formula & symmetry & case & method & remark & ∫(ρ↑ − ρ↓) dV over the atom's Voronoi cell [electrons] \\
\hline
HfO2 & Pca21 & Mg on Hf's site, charge -1, spin 1/2, about C1 symmetry, nucleus: Hf with 7 O at 2.02 to 2.24 Å, 2.24 Å from the atom with the most spin & r2SCAN on HSE06 geometries & this charge is never the stable one; the electron may be partly the host's own & -0.010 \\